DFT results

r2SCAN+rVV10 run on rhombohedral Tl4Dy3TmS8 in #166 finished: mean Bader charge (Tl) = 0.62 e, mean Bader charge (Dy) = 1.95 e, mean Bader charge (Tm) = 1.97 e, mean Bader charge (S) = -1.28 e
r2SCAN run on orthorhombic Ca3Al in #63 finished: plasma frequency = 3.12 eV, rms Fermi velocity = 5.11 ×10⁵ m/s, resistivity times mean free path = 28.0 ×10⁻¹⁶ Ω m², lowest plasma frequency = 1.94 eV, highest plasma frequency = 4.02 eV, resistivity times mean free path along best axis = 19.0 ×10⁻¹⁶ Ω m²
r2SCAN run on orthorhombic SrAg3In3 in #59 finished: reflectance (450 nm) = 65 %, reflectance (550 nm) = 64 %, reflectance (633 nm) = 70 %, reflectance (650 nm) = 71 %
r2SCAN+rVV10 shifted to the HSE06 gap run on monoclinic CsAcVS4 in #11 finished: refractive index at long wavelengths = 2.20, electronic permittivity = 4.85, refractive index at 589 nm = 2.48, birefringence at long wavelengths = 0.214, birefringence at 589 nm = 0.769, onset of direct absorption at 1 per μm = 2.00 eV
r2SCAN run on monoclinic Na3U2PuN6 in #12 finished: other spins edge below the valence band top = 1.20 eV, other spins edge above the conduction band bottom = 0.16 eV
r2SCAN run on La2MgPd4Zn3 in P-4m2 finished: colour CIELAB (L*) = 79, colour CIELAB (a*) = 3, colour CIELAB (b*) = 7, colour CIELAB (C*) = 7
r2SCAN run on tetragonal BaTcO4 in #88 finished: electron density of states mass = 2.3 m_e, effective density of conduction states at 300 K = 8.5e+19 per cm³, distance to the next conduction band of its spin = 0.41 eV, hole mass = 6.3 m_e, hole density of states mass = 13 m_e, effective density of valence states at 300 K = 1.1e+21 per cm³
r2SCAN run on monoclinic Zn2InAsO6 in #15 finished: mean Bader basin volume (Zn) = 10.4 Å³, mean Bader basin volume (In) = 11.6 Å³, mean Bader basin volume (As) = 6.2 Å³, mean Bader basin volume (O) = 12.4 Å³
r2SCAN run on triclinic AgUO2(AsO4) in #2 finished: nearest neighbours (As–O) = 1.68 Å, nearest neighbours (U–O) = 1.80 Å, nearest neighbours (Ag–O) = 2.32 Å
r2SCAN run on orthorhombic PdPtAu4 in #38 finished: permittivity at 633 nm (ε1) = -8.0, permittivity at 633 nm (ε2) = 15
r2SCAN run on monoclinic RbAc(HF2)2F2 in #15 finished: energy of formation = -3.11 eV/atom
r2SCAN run on tetragonal HfTiAs in #139 finished: interband ε2 (3 eV) = 14, interband ε2 (5 eV) = 11